DFT results

PET-MAD-S 1.6 (machine-learned potential) run on Cs2SiF6 [Fm-3m] finished: formation energy per atom = -3.45 eV per atom; vs expt.: formation enthalpy -2801 kJ/mol (298 K)
MACE-MPA-0 (machine-learned potential) run on In4Ga4N3As5 [P3m1] finished: formation energy per atom = -0.04 eV per atom
SevenNet-0 (machine-learned potential) run on Au2In6Bi [P-3m1] finished: formation energy per atom = -0.16 eV per atom
AM05 run on Li2CuBr3 [P-3m1] (remark: doubtful: it includes the strain energy of another functional's geometry) finished: formation energy per atom = -1.04 eV per atom
DFT (PBEsol) run on RuNiAl2 [Fm-3m] finished: formation energy per atom = -0.68 eV per atom
DFT (PBE) run on Fe9Ga2Al [I4/mmm] finished: formation energy per atom = -0.12 eV per atom
DFT (PBEsol) run on MgZrO3 [R3c] finished: formation energy per atom = -3.17 eV per atom
PBE+D3(BJ) run on HfZr2S5Se [P3m1] finished: formation energy per atom = -1.64 eV per atom
DFT (LDA) run on Pb4SnS3Te2 [I4mm] finished: formation energy per atom = -0.43 eV per atom
DFT (PBE) run on Mo6NiSe8 [R-3] (remark: doubtful: it includes the strain energy of another functional's geometry) finished: formation energy per atom = -0.35 eV per atom
DFT (PBEsol) run on ordered Sn0.75Si0.25C [P-43m] finished: formation energy per atom = 0.56 eV per atom
DFT (PBE) run on MgTa2O6 [P42/mnm] (remark: doubtful: it includes the strain energy of another functional's geometry) finished: formation energy per atom = -2.85 eV per atom
DFT (PBEsol) run on Ba4P2FCl [C2/m] finished: formation energy per atom = -1.81 eV per atom
PET-OMat-S (machine-learned potential) run on Hf2NbMoC4 [R3m] finished: formation energy per atom = -0.64 eV per atom
DFT (r2SCAN) run on HfSi [Cmmm] (remark: doubtful: it includes the strain energy of another functional's geometry) finished: formation energy per atom = -0.44 eV per atom; vs expt.: HfSi (Pnma): formation enthalpy -0.737 eV/atom (298 K, listed as formation energy)
DFT (PBE) run on InTaO3 [R32] finished: formation energy per atom = -2.05 eV per atom